compound; symmetry; case; functional; remark; result
Li₃Hg₂In₃Se₃S₅; P1; -; DFT (PBEsol); -; K0 41 GPa
HfZr₃C₂N₂; Pmm2; substitutional Nb impurity at the Zr site (site 3 of 3), 1-in-12 replacement; OFR2; doubtful: it includes the strain energy of another functional's geometry; substitution energy 1.04 eV
Ba4Pb2Bi5; P2/m; -; DFT (PBEsol); -; K0 34 GPa
TiW₂NbSe₈; P6̄m2; neutral antisite Ti on the W sublattice, 36-atom supercell, referenced to the pure elements; HSE06 hybrid DFT; doubtful: it includes the strain energy of another functional's geometry; defect formation energy -0.89 eV
(101)-oriented BaAl₂Ge₂ surface; I4/mmm; slab thickness = 4.0 Å; DFT-LDA; -; calculated band gap 0.00 eV
WB; P2₁/m; -; r2SCAN meta-GGA; -; DOS within ~0.4 eV of EF 0.361 states/eV per atom
Yb3Co; Pnma; -; HSE06 hybrid DFT; -; DOS within ~0.4 eV of EF 0.473 states/eV per atom
Ga₃AlNAs₃; Pmm2; neutral As vacancy defect (site 2 of 3), 32-atom supercell, referenced to the pure elements; r2SCAN meta-GGA; -; defect formation energy 2.68 eV
PtNiO₂; -; (112̄0) surface slab, thickness: approx. 7 Å, indexing: ordered cell; r2SCAN meta-GGA; not the ground state; magnetic moment per atom 0.24 μB/atom
Li₂PbGeCl₆; R3; -; r2SCAN meta-GGA; -; K0 15 GPa
(112̄0)-oriented MgCuAs surface; P3m1; slab thickness = 8.2 Å; HSE06 hybrid DFT; doubtful: it includes the strain energy of another functional's geometry; surface energy γ 0.79 J/m²
VFe₂Pt₃; P4/mmm; -; DFT (PBEsol); -; K0 241 GPa
La₂AsSb; C2/m; -; HSE06 hybrid DFT; -; calculated band gap 0.00 eV
Ta₂VSi₂; P4/mbm; -; PET-OMat-S (machine-learned potential); -; "VRH shear modulus G 117.8 GPa; E_VRH 295.5 GPa; C11 329.1 GPa; C12 126.7 GPa; C13 144.2 GPa; C33 311.5 GPa"
WMoSSe3; Pmc21; sheet, 1 layer; rVV10; doubtful; IP 5.63 eV
Fe₆Co₃PtNi₂; P4/mmm; -; DFT (PBEsol); -; K0 211 GPa